Ta2AlC [P63/mmc], Sn migration by the vacancy mechanism, on Al's site, paired with a vacancy of Al by DFT-r2SCAN → magnetic moment of Sn (at the transition state) 0 μB, relaxation volume (at the transition state) 5.2 Å³, shortest Sn-Ta distance (at the transition state) 2.82 Å, shortest Sn-Al distance (at the transition state) 3.04 Å